Compound  Symmetry  Theory  Remark  Net moment [μB/atom]
AgF4Ho  I4_1/amd, tetragonal  r2SCAN  4f moments left out  0.00
Ho2LuS6Sc  R3, rhombohedral  r²SCAN+rVV10  4f moments left out  0.00
ZrSiS4  I-42m  optB86b-vdW  -  0.00
Br6HgPb3  C2/m, monoclinic  r²SCAN+rVV10  -  0.00
rock-salt PbTe  Fm-3m, cubic  PBE  -  0.00
LiScSe2  P-3m1, trigonal  HSEsol  -  0.00
Ru4SiTi2W  P4/mmm, tetragonal  r2SCAN  -  0.00
Pr3Mg3Cu2Ag  P-62m  PBE  4f moments left out  0.00
C3Co2CuSc3  Cccm, orthorhombic  r2SCAN  -  0.00
Bi2ClO4Sr  P4/mmm, tetragonal  r²SCAN+rVV10  the magnetic order is undecided  0.12
MnO4Sb  P-1, triclinic  PBE  -  0.00
CuI4MnRb  I-4, tetragonal  r²SCAN+U  -  0.00
Cl6KRe  P4_2/m, tetragonal  r2SCAN  -  0.25
hexagonal GaInO3  -  HSE06  -  0.00
OsV3Zr2  P6_3/mmc, hexagonal  r2SCAN  -  0.00
B2BaO4  Imma, orthorhombic  r2SCAN  -  0.00
Sb5TiU3  P6_3/mcm, hexagonal  PBEsol  -  0.86
MnFe2TcO6  R3  r²SCAN+U  -  1.80
monoclinic BaBiO3  C2/m, monoclinic  r2SCAN  -  0.00
BaLa3NO4  Cmc2_1, orthorhombic  PBE  -  0.00
N4ThTi2  Pbcn, orthorhombic  r2SCAN  -  0.00
CoO4Pt3  C2/m, monoclinic  r²SCAN+U  the magnetic order is undecided  0.00
CsF6Ta  R-3, rhombohedral  PBE0  -  0.00
B8MoNb2  C2/m, monoclinic  PBE  -  0.00